Simulation summary

ωB97X-D3(BJ) run on reaction of W(CH3O)2Cl3 with CH3OH to form W(CH3O)3Cl2 and HCl in the gas phase finished: length of the new tungsten–oxygen bond in the first reaction product = 1.83 angstrom, Mayer bond order between the newly bonded W and O atoms in the first product = 1.20, q_Hirshfeld(W) in product 1 = 0.70 e, length of the newly formed H–Cl bond in the second product = 1.28 angstrom, H–Cl Mayer bond order in the second product (new bond) = 0.99